First-principles data

crystal & space group & case & theory & remark & result & experiment \\
\hline
LiTlO & No. 166 & - & DD-r2SCANH with spin-orbit coupling & - & calculated band gap 2.29 eV & - \\
La$_{2}$PI$_{2}$ & No. 164 & - & r2SCAN meta-GGA & - & Drude plasma frequency calculated with r2SCAN 2.59 eV; r2SCAN resistivity of a square wire of width 8 nm at room temperature 55.1 micro-ohm cm; electrical resistivity due to phonon scattering at 77 K, calculated with Ziman's formula and the r2SCAN functional 10.01 micro-ohm cm; temperature coefficient of resistivity (TCR) due to electron-phonon scattering at room temperature, calculated with r2SCAN 0.35 % per K; τ$_{Drude}$ (300 K, r2SCAN) 13.3 fs; ρ$_{max}$/ρ$_{min}$ over crystal directions 69.72 & - \\
YSCl & No. 59 & - & HSE06 hybrid DFT & - & calculated E$_{g}$^dir 3.91 eV & - \\
NaSnP & No. 160 & - & r2SCAN+rVV10, harmonic & - & minimum optical phonon frequency at q = 0 (r2SCAN, imaginary given as negative) 103 cm⁻¹; ω$_{max}$(Γ) (r2SCAN, no LO-TO splitting) 314 cm⁻¹; lowest cell-doubling phonon frequency (r2SCAN, negative if imaginary) 18 cm⁻¹; wavenumber of the largest imaginary mode at the r²SCAN level (written as negative, 0 if absent) 0 cm⁻¹; maximum phonon frequency (r2SCAN) 327 cm⁻¹; mean vibrational frequency from the r²SCAN functional 163 cm⁻¹ & - \\
GaSiP$_{3}$ & No. 62 & - & r2SCAN meta-GGA & - & E$_{form}$ -0.23 eV atom⁻¹ & - \\
Rh$_{3}$BeZnSi & No. 156 & - & r2SCAN meta-GGA & - & ρ(300 K) 4.5 micro-ohm cm & - \\
Zr3Cu4Ge2 & P-62m & - & PBEsol, Reuss's bound at 300 K & - & Reuss-averaged bulk modulus at room temperature (PBEsol) 143 GPa & - \\
Rb2Te9 & C2 & - & r2SCAN+rVV10 & without LO-TO splitting & highest phonon wavenumber at q = 0 (without LO–TO splitting) 155 cm⁻¹ & - \\
Li2MgBi2 & P-3m1 & - & r2SCAN+rVV10 & - & atomic volume 23.8 Å^3/atom & - \\
AgFeSe2 & P-4m2 & - & r2SCAN+rVV10 & - & maximum atomic magnetic moment μ$_{max}$ 3.45 Bohr magnetons; magnetisation μ$_{0M}$ 0.00 T; energy by which FM order is favored over the best competing order -391 meV per magnetic atom & - \\
LiBr3·2H2O & P1 & - & r2SCAN+rVV10 & - & ρ 2.95 g cm⁻³; cohesive energy 3.10 eV atom⁻¹ & - \\
S$_{3}$O$_{8}$ & No. 1 & - & r2SCAN+rVV10 & - & E$_{form}$ -1.10 eV atom⁻¹ & - \\
KAgSe & No. 129 & - & r2SCAN+rVV10 & - & ρ 4.93 g cm⁻³; E$_{compound}$ − E$_{competing}$ phases 8 meV atom⁻¹; cohesive energy 3.06 eV atom⁻¹ & density 4.84 g/cm³ (PbFCl type, X-ray density, X-ray diffraction) \\
Mg$_{3}$InSb$_{3}$ & No. 20 & - & G0W0 with spin-orbit coupling & - & calculated band gap 0.99 eV & - \\
Na$_{7}$(HPO$_{4}$)$_{2}$(PO$_{4}$) & No. 31 & - & r2SCAN meta-GGA & - & E$_{form}$ -2.20 eV atom⁻¹ & - \\
YBe$_{2}$ & No. 227 & - & PBEsol, quasi-harmonic to first order & - & average linear thermal expansion coefficient at room temperature (PBEsol) 17.4 ppm/°C; average linear thermal expansion coefficient from 300 to 1000 K calculated with PBEsol 19.6 ppm/°C; average Grüneisen parameter at room temperature (PBEsol) 1.59; thermal pressure coefficient αK_T at room temperature (PBEsol) 3.85 MPa/K & - \\
Li$_{8}$GeO$_{6}$ & No. 148 & - & a calculation of effective masses (r2SCAN on HSE06's structure, without spin-orbit coupling) & - & effective hole mass m$_{h}$* along the direction of smallest mass 3.07 mₑ; effective hole mass m$_{h}$* along the direction of largest mass 5.19 mₑ; energy separation to the next band at the valence band maximum 0.09 eV; minimum interband spacing to the next-higher band over near-edge electron states 3.14 eV; minimum energy spacing between the highest and second-highest valence bands near the band edge 0.00 eV & - \\
KSeO$_{2}$Cl & No. 11 & - & r2SCAN meta-GGA & - & ρ 2.75 g cm⁻³; E$_{compound}$ − E$_{competing}$ phases 31 meV atom⁻¹; cohesive energy 3.36 eV atom⁻¹ & - \\
Ba$_{2}$Cd$_{3}$P & No. 164 & - & r2SCAN meta-GGA & - & atomic volume 34.2 Å^3/atom & - \\
2H-SnS$_{2}$ & - & temperature: 600, doping: 20 & r2SCAN's bands with HSE06's correction to the gap (with spin-orbit coupling) & - & calculated band gap with SOC (negative for band overlap) 2.31 eV & - \\
Mg$_{3}$In & No. 194 & - & r2SCAN meta-GGA & - & magnetization M 0.00 μB per atom & - \\
BaSrNp2N6 & I222 & - & HSE06 with spin-orbit coupling & - & offset of the lowest direct bandgap above the fundamental bandgap (HSE06 hybrid functional with spin–orbit interaction) 0.00 eV; SOC-induced band gap narrowing (HSE06) 0.34 eV & - \\
Cd$_{3}$IBr$_{5}$ & No. 31 & - & r2SCAN meta-GGA & - & E$_{form}$ -0.99 eV atom⁻¹ & - \\
Bi$_{4}$I$_{3}$Br & No. 36 & - & r2SCAN+rVV10 & - & magnetization M 0.00 μB per atom & - \\
h-ZrRuP & No. 189 & - & r2SCAN meta-GGA & - & E$_{form}$ -1.20 eV atom⁻¹ & - \\
BaSn$_{4}$Te$_{5}$ & No. 139 & temperature: 300 & self-consistent phonons (a learned potential corrected by PBEsol, on DFT's structure as the potential relaxed it when warm) & - & minimum static SCPH frequency in the superlattice at room temperature with a PBEsol-corrected potential 4 cm⁻¹; static SCPH frequency of the lowest cell-doubling mode at room temperature with a PBEsol-corrected potential 7 cm⁻¹; lowest optical phonon frequency at Γ in the static limit at room temperature from SCPH with a PBEsol-corrected interatomic potential 18 cm⁻¹; static SCPH frequency of the lowest Γ-point optical mode (when that mode is polar) at room temperature with a PBEsol-corrected potential 18 cm⁻¹; anharmonicity measure σ^A at room temperature (SCPH, structure relaxed with a PBEsol-corrected MLIP) 0.48; V(300 K) from SCPH with a PBEsol-corrected MLIP 34.20 Å^3/atom & - \\
zinc-blende BeTe & - & - & r2SCAN meta-GGA & - & r2SCAN high-frequency relative permittivity 6.88 & electronic permittivity 7 (zinc blende, 298 K, infrared reflection) \\
TiGePo & No. 129 & - & r2SCAN+rVV10 & - & atomic volume 22.5 Å^3/atom & - \\
CdSiP2 & I-42d & - & a calculation of effective masses (r2SCAN on HSE06's structure, without spin-orbit coupling) & - & mean hole effective mass m$_{h}$* 0.46 mₑ; conduction-band density of states effective mass 0.38 mₑ; m*$_{e}$ along the lightest axis 0.30 mₑ; m*$_{e}$ along the heaviest axis 0.64 mₑ; interband spacing to the next-higher band at the electron band edge 0.66 eV; m*$_{DOS}$,h 0.45 mₑ & hole mass 0.7 m_e (chalcopyrite) \\
ThCoIn$_{5}$ & No. 123 & - & r2SCAN meta-GGA & - & shear modulus G 40 GPa; Young's modulus of elasticity 102 GPa & - \\
Sr$_{3}$Ca$_{2}$Ge$_{3}$ & No. 108 & - & r2SCAN meta-GGA & - & square root of the Fermi-surface average of v_F² 2.47 10⁵ m/s & - \\
Lu$_{2}$Pd$_{2}$Pb & No. 127 & - & r2SCAN meta-GGA & - & magnetization M 0.00 μB per atom & - \\